Calculated properties

Q: What does HSE06 on r2SCAN geometries give for an In atom (neighbours O at 2.01, 2.12, 2.34, 2.46 and 2.57 Å; H at 1.73 Å; nearest metal Zn at 3.09 Å; 1.73 Å from the defect) at interstitial H (charge -1; as H on metal; nearest metals In at 1.7 Å, Zn at 1.8 Å, In at 2.1 Å, In at 3.3 Å and In at 3.4 Å) in amorphous ternary oxide containing indium and zinc in a mole ratio of 2 to 1 (remark: such values missed their lab check, which had only other elements; a learned potential made the glass; usually not the lowest form at this charge)?
A: The C_Q (e²qQ/h) of ¹¹⁵In is -418 MHz and the ηQ is 0.84.

Task: estimate the r2SCAN result for an In atom (bonded to 5 O at 2.02 to 2.17 Å) in amorphous multicomponent oxide with In, Ga and Zn cations in a mole ratio of 10:1:1 (non-defective cell, melt-quench realization 5) (remark: such values missed their lab check, which had only other elements; a learned potential made the glass).
Answer: C_Q (e²qQ/h) of ¹¹⁵In -250 MHz and ηQ 0.65